{"compound": "ordered Ga0.2Al0.8As", "space_group": "Imm2, No. 44", "system": "(100) face, 4.1 Å thick film", "method": "PBEsol", "E_vac − E_VBM [eV]": 5.60}
{"compound": "Fe2SeTe", "space_group": "P-6m2", "system": "(11-20) surface, 4.0 Å film", "method": "PBE", "surface energy σ [J m⁻²]": 0.26}
{"compound": "ordered Ga0.5Al0.5P0.5Sb0.5", "space_group": "P3m1, No. 156", "system": "substitutional Zn on the Ga site (Zn_{Ga}), 1/9 substitution", "method": "LDA", "computed occupied-unoccupied gap [eV]": 0.000}
{"compound": "rutile VO2", "space_group": "P42/mnm", "system": "(100) surface, 9.2 Å film", "method": "PBE", "electronic DOS in a window of about ±0.2 eV centered on the Fermi energy [states/eV per atom]": 0.409, "spin polarization near the Fermi level [%]": 97.98, "maximum spin magnetic moment on a single atom [μB]": 1.002}
{"compound": "L12 Fe3Ni", "space_group": "Pm-3m, No. 221", "method": "PBEsol", "volume per atom [Å3/atom]": 10.5}
{"compound": "cubic argentous oxide", "system": "(111) face, 5.4 Å thick film", "method": "PBEsol", "E_vac − E_VBM [eV]": 5.40}
{"compound": "ordered Cd0.5Hg0.5S0.5Se0.5", "space_group": "R3m, No. 160", "system": "substitutional Au on the Cd site (Au_{Cd}), 1/7 substitution", "method": "AM05", "remark": "doubtful: it includes the strain energy of another functional's geometry", "ΔE_sub [eV]": 2.32}
{"compound": "CdMnSSe", "space_group": "R3m, No. 160", "method": "PBE", "remark": "not the ground state", "maximum spin magnetic moment on a single atom [μB]": 4.224}